Formula; Space group; Method; Nearest-neighbor distance averaged over Ca atoms [Å]; Nearest-neighbor distance averaged over Ba atoms [Å]
Zn2Ca3BaN2Sb2; Pm; HSE06 hybrid DFT; 2.392; 2.791